Simulation summary

crystal, symmetry, case, method, remark, result
one excess Y atom in methyl-terminated silicate glass (SiCOH) having 2 methyl groups per 3 Si atoms, -, mean of per-cell minimum-energy sites, PBEsol on r2SCAN geometries, not checked against measurements; the glass is a bond-switching model, (2+/+) CTL above the VBM 1.14 eV; (+/0) CTL above the VBM 4.58 eV
TaH(CH3)2Cl2···AlH2(CH3) product complex formed by gas-phase ligand exchange between Ta(CH3)3Cl2 and AlH3, -, 2S+1 = 1, ωB97X-D3(BJ), -, Mayer bond index of the additional Cl–Al bond joining the two reactants 0.66; net charge of the first reactant fragment from Hirshfeld population analysis -0.01 e
"mono-F-terminated Si(111), one F per top-layer Si", -, "etch step (*Si)3Si• + SF6(g) → (*Si)3SiF + SF5(g) (the dangling bond taking F from SF6), in-plane supercell area: 1.15 nm2", r2SCAN+rVV10, -, bond length of the newly formed Si–F bond in the product state 1.60 Å
transition state of the gas-phase reaction RuO4 + HOSiH2OSiH2OH → RuO3(OSiH2OSiH2OH)(OH), -, singlet path; second reactant: a molecular model of a pair of neighbouring silanols; surface modeled: silica, ωB97X-D3(BJ), -, absolute frequency of the imaginary mode 1068 1/cm; net charge of the first reactant fragment from Hirshfeld population analysis 0.15 e
amorphous oxide of Ga and Zn in the atomic ratio 5:1, -, "Zn atom (neighbours O at 1.94, 2.01, 2.06, 2.10 and 2.22 Å; nearest metal Zn at 2.79 Å; 2.58 Å from the defect) at interstitial H (charge +1; as a hydroxyl; nearest metals Ga at 2.5 Å, Zn at 2.6 Å, Ga at 2.8 Å, Ga at 3.4 Å and Zn at 3.5 Å)", HSE06 on r2SCAN geometries, such values missed their lab check; a learned potential made the glass; includes a lasting rearrangement of the glass, ⁶⁷Zn quadrupole coupling C_Q (eQV_zz/h) 13.8 MHz; EFG tensor asymmetry 0.66
"polar orthorhombic (Pca21) HfO2 with Al on 12.5% of the cation sites and compensating vacancies on 3.12% of the O sites, with the dopants filling adjacent cation planes in turn, normal to the polar phase's a axis", -, "stress-free, Hf28Al4O62 cell", HSE06, not checked against measurements; the polar phase is strongly distorted, lattice constant a 5.273 Å; unit-cell dimension along the b axis 4.998 Å; unit-cell edge c 5.061 Å
nitrogen incorporated in place of oxygen in the amorphous InGaZnO4 network, -, "at an O site originally bonded to Ga at 1.88 Å, Zn at 2.06 Å, Ga at 2.15 Å, In at 2.18 Å, Fermi level at the conduction band minimum, against ½N2 and ½O2", HISS, "a learned potential made the glass; not checked against measurements, and a related check on crystals missed; one site in one model; may include the glass's own relaxation", "E_form, charge state -1 3.34 eV"
the gas-phase dissociative electron attachment e⁻ + GeClI3 → GeClI2⁻ + I, -, -, B2GP-PLYP-D3(BJ)//ωB97X-D3(BJ), not checked against measurements, 0 K thermochemical threshold energy -1.33 eV
amorphous In-Ga oxide (In:Ga = 3:1), -, "O atom (bonded to 4 In; 2.83 Å from the defect) at an O vacancy (charge 0; the missing O was bonded to 2 In and 1 Ga; nearest metals Ga at 1.6 Å, In at 2.0 Å, In at 2.6 Å, In at 2.9 Å and In at 3.7 Å)", LAK on r2SCAN geometries, such values missed their lab check; a learned potential made the glass, ¹⁷O quadrupolar coupling constant C_Q -1.97 MHz
"AlMe3 adsorbed on a free monolayer of MoS2, with one top S in 16 missing", -, "non-dissociative adsorption, θ = 0.72 nm⁻²", HSE06-D3//r2SCAN+rVV10, "not checked against measurements; counts from the monomer, though the vapour can be largely dimers", adsorption energy E_ads (negative = exothermic) -0.89 eV
face-centered cubic iridium, -, -, r2SCAN (VASP), not checked against measurements, "product of bulk resistivity and electron mean free path, ρ₀λ, for constant mean free path 3.75 ×10⁻¹⁶ Ω m²"
amorphous-state HfF4, -, "reaction HfH* + F* + H2(g) → HfH2* + HF(g) at a top Hf atom (originally bonded to 6 F), in-plane supercell area: 1.39 nm2", ωB97M-V//r2SCAN+rVV10, not checked against measurements; one site of one small amorphous model, reaction energy for uptake of the ligand 1.92 eV
YAG (YAG), Ia-3d, Sb_Y defect, r2SCAN, -, "number of unpaired electrons in the +2 charge state 0.0; number of unpaired electrons in the +1 charge state 1; number of unpaired electrons in the 0 charge state 0.0; local magnetic moment on the Sb atom in charge state +1, within its PAW sphere 0.28 μ_B"
gas-phase dissociative electron attachment e⁻ + Zr(NMe2)2 → Zr(NMe2) + NMe2⁻, -, -, r2SCAN-D4//ωB97X-D3(BJ), not checked against measurements; a ground state's spin is unsure, 0 K thermochemical threshold energy 3.43 eV
gas-phase dissociative electron attachment e⁻ + Se(vinyl)2 → Se(vinyl) + C2H3⁻, -, -, r2SCAN-D4//ωB97X-D3(BJ), not checked against measurements, 0 K thermochemical threshold energy 2.37 eV
Ni2VAl, Fm-3m, r2SCAN structure, r2SCAN, the lattice has imaginary phonons at 295 K in one or more functionals, "product of bulk resistivity and electron mean free path, ρ₀λ, for constant mean free path 11.1 ×10⁻¹⁶ Ω m²"